Formula, Case, Method, Remark, ΔE_elec(singlet − triplet) [eV]
gaseous Ir(C2H4)⁺, "triplet, cation of: (ethylene)iridium", PBE0-D3(BJ)//ωB97X-D3(BJ), "the singlet is spin-contaminated, so the true gap is probably about twice this", 0.25
gaseous NiF(dmap), name: (1-dimethylamino-2-propoxo)fluoronickel, r2SCAN-D4//ωB97X-D3(BJ), "the singlet is spin-contaminated, so the true gap may differ much", 0.40
gaseous WCp⁻, "triplet, anion of: (cyclopentadienyl)tungsten", PBE0-D3(BJ)//ωB97X-D3(BJ), "the singlet is spin-contaminated, so the true gap is probably about twice this; a ground state's spin is unsure", 0.14
gaseous WCl2(NH2)⁻, "triplet, anion of: amidodichlorotungsten", PBE0-D3(BJ)//ωB97X-D3(BJ), "the singlet is spin-contaminated, so the true gap is probably about twice this; a ground state's spin is unsure", 0.34